Simulation summary

Q: What does transition-state theory on rev-vdW-DF2//r2SCAN+rVV10 (no better than guessing on published processes) give for the initial uptake of tricarbonyl(trimethylenemethane)ruthenium after the inhibitor (dimethylamino)trimethylsilane (100 Pa; a full layer wherever it stays) on bare Co(0001) as against amorphous SiO2 with 4.1 × 10¹⁴ OH/cm² (precursor partial pressure 10 Pa) (remark: this method missed its lab check on sticking probabilities; first steps on ideal surfaces, not a film's selectivity; one patch of a glass that a learned potential made; the limits are for a further step that takes 1 s or no time; the reference surface relaxed to a lower form; the slab has a lower form; this approach missed its lab check on selectivity; uptake on Co(0001) is rough; uptake on SiO2 is rough)?
A: The lower limit of log10 of the uptake rate on Co(0001) over that on SiO2 (150 °C) is 31.8, the lower limit of log10 of the uptake rate on Co(0001) over that on SiO2 (250 °C) is 30.7, the upper limit of log10 of the uptake rate on Co(0001) over that on SiO2 (150 °C) is 37.1 and the upper limit of log10 of the uptake rate on Co(0001) over that on SiO2 (250 °C) is 36.2.